{"compound": "gaseous YCl3(NCMe)", "system": "name: (acetonitrile)trichloroyttrium", "method": "ωB97M-V//ωB97X-D3(BJ)", "E(anion, rearranged minimum) − E(anion, neutral geometry) [eV]": -1.21}
{"compound": "gaseous CoH(iPr-amd)", "system": "name: (N,N'-diisopropylacetamidinato)hydridocobalt", "method": "ωB97M-V//ωB97X-D3(BJ)", "change in anion energy upon geometry optimization from the neutral structure [eV]": -0.12}